{"compound": "amorphous indium gallium zinc oxide with an atomic ratio of In:Ga:Zn = 3:1:1", "system": "In atom (with a share of the trapped electrons; neighbours O at 2.16, 2.18, 2.31 and 2.57 Å; nearest metal Zn at 2.68 Å; 2.62 Å from the defect) at an O vacancy holding one H (charge -1; as H on metal; the missing O was bonded to 2 In and 2 Zn; nearest metals Zn at 1.8 Å, Zn at 1.9 Å, In at 2.1 Å, In at 2.6 Å and Zn at 3.7 Å)", "method": "r²SCAN", "remark": "a learned potential made the glass; it may ionize in a larger cell; metals trap two of the electrons, and in HSE06 such forms are almost never as stable as charge +1", "number of s electrons gained within the atom's sphere on introducing the defect": 0.20}
{"compound": "glassy In2O3", "system": "In atom (with a share of the trapped electrons; neighbours O at 2.20, 2.22, 2.30, 2.41 and 2.42 Å; nearest metal In at 2.84 Å; 1.85 Å from the defect) at an O vacancy with one H 2.1 Å away (charge -1; as H on metal; the missing O was bonded to 3 In; the metals nearest to the vacant site are In at 1.6 Å, In at 1.8 Å, In at 2.1 Å, In at 3.6 Å and In at 3.8 Å)", "method": "r²SCAN", "remark": "a learned potential made the glass; it may ionize in a larger cell; metals trap two of the electrons, and in HSE06 such forms are almost never as stable as charge +1", "number of s electrons gained within the atom's sphere on introducing the defect": 0.15}
{"compound": "amorphous In-Ga oxide (In:Ga = 1:1)", "system": "Ga atom (with a share of the trapped electrons; neighbours O at 1.88, 1.96, 2.00 and 2.22 Å; nearest metal In at 2.86 Å; 1.57 Å from the defect) at an O vacancy with one H 2.1 Å away (charge -1; as H on metal; the missing O was bonded to 2 In and 1 Ga; the metals nearest to the vacant site are Ga at 1.6 Å, In at 2.0 Å, In at 2.2 Å, In at 3.7 Å and Ga at 3.7 Å)", "method": "r²SCAN", "remark": "a learned potential made the glass; it may ionize in a larger cell; metals trap two of the electrons, and in HSE06 such forms are almost never as stable as charge +1", "number of s electrons gained within the atom's sphere on introducing the defect": 0.07}